r²SCAN ΔSCF on r²SCAN+rVV10 geometries run on bare Si(100) slab with p(2×2) dimer buckling, N atom (bonded to 2 H and C, and to Si of the surface) of intact adsorbed tBuNH2, coverage 0.85 per nm² (remark: not checked against measurements) finished: core-level N 1s binding-energy shift (relative to N bonded to 2 H and C in gaseous tBuNH2) = 1.45 eV, initial-state part of the N 1s shift (relative to N bonded to 2 H and C in gaseous tBuNH2) = 4.01 eV, final-state (screening) part of the N 1s shift (relative to N bonded to 2 H and C in gaseous tBuNH2) = -2.56 eV
rev-vdW-DF2 on r²SCAN+rVV10 geometries run on Si30C10O55H30 supercell representing OSG (SiCOH) with 1 terminal methyl per 3 Si, reaction Si-CH3 + NH3 → Si-NH2 + CH4 of one molecule with one Si-CH3 bond, mean over 3 typical bonds (remark: the same calculation in r2SCAN+rVV10 missed its lab check on reaction energies; the glass is a bond-switching model) finished: reaction energy ΔE (from the isolated molecule and bare glass, byproduct released as gas, negative if favorable) = -0.61 eV
transition-state theory on HSE06-D3(BJ)//r²SCAN+rVV10 run on low-cristobalite SiO2(101) with 4.9 single silanol groups per square nanometre, reaction Hf-O-H* + ZnEt2 → Hf-O-ZnEt* + C2H6 (next cycle's ligand exchange; following O-H* + HfCl4 → O-HfCl3* + HCl and then O-HfCl3* + H2O → O-HfCl2(OH)* + HCl and then O-HfCl2(OH)* + H2O → O-HfCl(OH)2* + HCl and then O-HfCl(OH)2* + H2O → O-Hf(OH)3* + HCl; the grafted Hf is bonded to one O and one OH of the surface), 1.63 nm² cell (remark: r2SCAN+rVV10 missed its lab check on barriers) finished: log10(rate/s⁻¹) per free site from the gas at 1 Torr, 100 °C = -0.7, log10(rate/s⁻¹) per free site from the gas at 1 Torr, 200 °C = -0.5, log10(rate/s⁻¹) per free site from the gas at 1 Torr, 300 °C = -0.3, log10(rate/s⁻¹) per free site from the gas at 1 Torr, 400 °C = -0.1, log10 of the rate constant in s⁻¹ from the adsorbed state at 100 °C = 2.5, log10 of the rate constant in s⁻¹ from the adsorbed state at 200 °C = 4.8
ωB97M-V//ωB97X-D3(BJ) run on O loss from SO2⁺ to give SO⁺ in the gas phase (remark: not checked against measurements) finished: dissociation energy at 0 K = 3.44 eV
rev-vdW-DF2 run on SiHBr2 adsorbed on Si-terminated tetragonal MoSi2(112) finished: net Bader charge of the adsorbate = -0.21 e, ΔΦ upon adsorption (1 adsorbate per 1.24 nm²) = 0.28 eV, highest harmonic wavenumber of the adsorbate = 2133 cm-1
transition-state theory on rev-vdW-DF2//r²SCAN+rVV10 run on Si0.5Ge0.5(100), with OH on each dimer's Si and H on its Ge, on alternate sides of the row, aniline adsorbed, 1.22 nm² cell (remark: not checked against measurements; one random arrangement of the alloy) finished: activation energy of non-dissociative desorption at 250 °C (Arrhenius) = 0.61 eV, log10 of the rate coefficient for molecular desorption in s⁻¹ at 150 °C = 10.2, log10 of the rate coefficient for molecular desorption in s⁻¹ at 250 °C = 11.6, log10 of the rate coefficient for molecular desorption in s⁻¹ at 350 °C = 12.6
r²SCAN + Boltzmann transport with a constant relaxation time run on NiMo2B2 (#71), r2SCAN structure, axes a < b < c (remark: this method missed its lab check on Hall coefficients for a constant mean free path) finished: low-field ordinary Hall constant at 295 K for a field applied along the a direction (positive if hole-like) = 6.08 ×10⁻¹⁰ m³/C, normal Hall coefficient at 295 K (low field along b, negative for n-type conduction) = -5.46 ×10⁻¹⁰ m³/C, low-field ordinary Hall coefficient RH at 295 K for B ∥ c = 3.42 ×10⁻¹⁰ m³/C, direction-averaged initial slope dρ_H/dB of the ordinary Hall resistivity at 295 K (negative if electron-like) = 1.35 ×10⁻¹⁰ m³/C
DFT (r2SCAN) run on a-InGaZnO4 at a low density of 5.24 g/cm³, O atom (bonded to 3 In; 2.48 Å from the defect) at interstitial H (charge +1; as a hydroxyl; nearest metals Zn at 2.4 Å, In at 2.6 Å, Zn at 2.6 Å, Zn at 2.8 Å and In at 2.9 Å) (remark: such values missed their lab check; a learned potential made the glass) finished: NQCC C_Q for ¹⁷O = 4.94 MHz, quadrupolar asymmetry parameter ηQ = 0.55
HSE06 ΔSCF on r²SCAN+rVV10 geometries run on clean (0001) face of Al2O3 in the alpha phase, C atom (in C4H12NSi; bonded to 3 H and C; one of 2 alike) of reacted SiH3(NEt2) (split into C4H12NSi (on Al and O) and H (on Al)), coverage 0.73 per nm² (remark: its lab check passed, but had no case like this; other products may be lower) finished: C 1s XPS binding energy referred to the vacuum level of the surface before adsorption and calibrated to a single measured peak = 290.03 eV
DFT (r2SCAN) run on 2H-AlN, vacancy-Y pair (VAl–YAl), net spin 2 μB at charge -1 and 1 μB at charge -2, in a metastable form at charge -1 (remark: such values missed their lab check) finished: FWHM at 0 K of the luminescence from electron capture by a centre of charge -1 = 0.46 eV, spectral width of the emission at T = 0 K (h⁺ capture, initial q = -2) = 0.42 eV
rev-vdW-DF2 with HSE06 band edges run on monoclinic HfO2 (P21/c), K on Hf's site, with the pure elements as reservoirs (remark: not checked against measurements) finished: defect formation enthalpy with the Fermi energy at midgap = 8.46 eV, energetically most favorable charge state, Fermi level halfway between VBM and CBM = -3 e
r²SCAN+rVV10 run on clean Ru(0001) surface, reaction HfCl4 → HfCl3* + Cl* at a full inhibitor layer of trichloro(propyl)silane (bound by Si(nPr)Cl3 → SiC3H7Cl* + 2 Cl*; 1.3 per nm²), 1.57 nm² cell (remark: not checked against measurements; the inhibitors move aside, over an unknown barrier) finished: ΔE_rxn (separated reactants → adsorbed products) = -2.84 eV
RPBE run on 3-atom niobium cluster on the (111) surface of copper, lowest form found, unreacted with the surface (remark: the same calculation in r2SCAN+rVV10 missed its lab check) finished: energy gain per atom on clustering of isolated adatoms (positive if clustering is favourable) = 1.68 eV, energy required to detach a single atom from the cluster onto the bare surface as an isolated adatom = 2.37 eV, E_form per atom (vs. bulk metal) = 1.75 eV, binding energy per atom relative to free atoms (positive = bound) = 4.64 eV
rev-vdW-DF2//r²SCAN+rVV10 run on hydroxyl-terminated bixbyite In2O3(111) (3.4 bridging OH nm⁻²) with an additional 4.5 HF nm⁻² adsorbed, removal of one surface atom as H2O(g), 1.78 nm² cell (remark: not checked against measurements; a rebuilt layer, which a real surface needn't reach; an upper bound) finished: E_rem, lowest value among the sites found, any ligands sourced from the surface = 1.08 eV
LC-ωPBE-D3(BJ)/SMD//B3LYP-D4 run on aqueous Ga-N scission with HCl as the etching species (GaCl2(H2O)-NH2 cluster for GaN), 3 further explicit waters, etchant at 1 mol/L, its parts already together, a path on which the metal first binds the new group (remark: this method missed its lab check; the change with temperature is unreliable; the metal has fewer neighbors than in many solids, so may react far more easily than its film; the metal may hold too few waters; ωB97M-V's barriers on metals are below measured ones) finished: decadic logarithm of the Eyring–Polanyi rate per bond in s⁻¹ at 80 °C with the pre-formed etchant complex at 1 mol dm⁻³ = 4.8
rev-vdW-DF2 on r²SCAN+rVV10 geometries run on amorphous Si46N32C26H28 (SiCN:H, [H] = 21 at.%), one Xe atom, at one cell's bottleneck, in a ring of 6 Si, 3 C and 3 N atoms, centred 1 Å from the nearest atom of the undisturbed glass, closest contact Xe to H 2.07 Å (remark: not checked against measurements; the glass is a bond-switching model) finished: permeation activation energy EP (maximum along the most favorable pathway through the glass, measured from the free gas) = 7.27 eV, energy barrier for diffusion along the easiest path through the glass (highest point minus lowest-energy site) = 6.93 eV
ωB97X-D3(BJ) run on transition state for the gas-phase addition reaction WOF4 + BH3 → WH(BH2O)F4, singlet path, step 2 of 2 finished: imaginary frequency ν‡ (absolute value) = 99 cm-1, total Hirshfeld charge of the reactant 1 fragment = -0.06 e
rev-vdW-DF2//r²SCAN+rVV10 run on clean Mo(110) surface, reaction Et2S2 → C2H5S* + C2H5S* (Et2S2 = diethyl disulfide), 1.12 nm² cell (remark: not checked against measurements) finished: ΔE_rxn (separated reactants → adsorbed products) = -5.26 eV
r²SCAN-D4//ωB97X-D3(BJ) run on gas-phase negative ion formation via e⁻ + SeF3 → SeF2⁻ + F (remark: not checked against measurements) finished: thermochemical threshold at 0 K = 0.78 eV
r²SCAN-D4//ωB97X-D3(BJ) run on gaseous IrI4⁻, triplet, anion of: iridium tetraiodide (remark: a ground state's spin is unsure) finished: electronic energy difference (singlet minus triplet) = 0.31 eV
RPBE + harmonic transition-state theory on rescaled r²SCAN geometries and vibrations run on TiSi2 (#70), interstitial F (F_i) diffusion, with a the shortest axis and c the longest, in the slowest direction, along [010] (remark: not checked against measurements; most of the impurity would be trapped at vacancies, so a measured diffusivity would be lower) finished: base-10 logarithm of the diffusivity D (m²/s) at 100 °C = -13.2, base-10 logarithm of the diffusivity D (m²/s) at 400 °C = -10.3, base-10 logarithm of the diffusivity D (m²/s) at 800 °C = -9.1, diffusion activation energy Q (from the slope of the Arrhenius plot at 400 °C) = 0.47 eV, log10 of the diffusion pre-exponential factor D0 (m²/s) at 400 °C = -6.9
rev-vdW-DF2 run on elementary step CH3CH(CH2)OH* + * → CH3CH(CH)OH* + H* on Co(0001) (remark: not checked against measurements) finished: reaction energy with each species adsorbed separately = -0.20 eV
r²SCAN + harmonic transition-state theory run on Si2N2O/Si(001), Si dangling bond (backed by three Si, a centre of the Pb family) near the interface, 0.8 Å into the Si from interface 1, total charge 0, reaction: Si-H + HF → Si-F + H2 (remark: one path at one site in one model; an end point may not be fully relaxed; only H's modes are counted, with one too many at the saddle; no tunnelling; not checked against measurements) finished: factor by which the forward reaction is faster with hydrogen than with deuterium at 125 °C = 1.7, factor by which the forward reaction is faster with hydrogen than with deuterium at 400 °C = 1.2, reverse-rate isotope ratio, H over D, at T = 125 °C = 1.1, reverse-rate isotope ratio, H over D, at T = 400 °C = 1.0
optB88-vdW//rev-vdW-DF2 run on the reaction Ir(MeCp)(chd)(g) + 12 HCOOH(g) → Ir(s) + 24 CO(g) + 39/2 H2(g), chd: 1,3-cyclohexadiene (remark: this method missed its lab check, putting depositions too far uphill) finished: reaction energy without zero-point or thermal corrections = 26.71 eV, ΔG at 200 °C with each gas at 1 bar = 1.31 eV, ΔG at 300 °C with each gas at 1 bar = -2.92 eV, ΔG at 400 °C with each gas at 1 bar = -7.18 eV